crystal	symmetry	system	functional	directionally averaged tensile surface stress [N/m]
hexagonal Au2InGa2	#194	(10-11) surface plane, Ga termination above InGa	DFT (r2SCAN)	0.0
TiGeSb	P4/nmm	(101) surface, ending in Sb over Ge	DFT (r2SCAN)	1.6
monoclinic InVF4	#15	(31-1) surface plane, F termination above F and F	r2SCAN+U	0.0
orthorhombic Ti3VN4	#65	(201) surface plane, Ti3VN4 termination above Ti3VN4	DFT (r2SCAN)	4.4
Na3As	P63/mmc	(0001) surface, ending in Na over NaAs	DFT (r2SCAN)	0.6
triclinic C28H26Mn2N4O10	#2	(110) surface plane, H termination above MnCH	r2SCAN+rVV10	0.3
orthorhombic SrCa2In2Ge	#63	(001) surface plane, In termination above Ca	DFT (r2SCAN)	0.0
monoclinic Sc5SiO5	#12	(110) surface plane, half a plane of Sc termination above O	DFT (r2SCAN)	-0.4
cubic NbRh3	#221	(110) surface plane, half a plane of Rh termination above NbRh	DFT (r2SCAN)	1.5
hexagonal NiPdP	#189	(10-10) surface plane, Pd termination above P	DFT (r2SCAN)	2.2
Y2PdGa	P21/m	(100) surface, ending in Pd over Y	DFT (r2SCAN)	-0.4
trigonal BiSiTe3	#162	(11-26) surface plane, Te (out of BiSiTe3) termination above Si0.5Te1.5 (out of BiSiTe3), BiSi0.5Te1.5 (out of BiSiTe3), BiSiTe2 (out of BiSiTe3) and BiSiTe3	r2SCAN+rVV10	0.1
CuAgGa4	P4/mmm	(101) surface, ending in Ga over Ga and CuAg	DFT (r2SCAN)	0.4
tetragonal Ti8GaC4	#87	(110) surface plane, half a plane of Ga termination above Ti	DFT (r2SCAN)	2.1
orthorhombic Ag5SiO4	#58	(100) surface plane, 2 Ag termination above Ag2O	DFT (r2SCAN)	-0.4
Ca3Zn8	Immm	(010) surface, ending in Ca3Zn8 over Ca3Zn8	DFT (r2SCAN)	0.2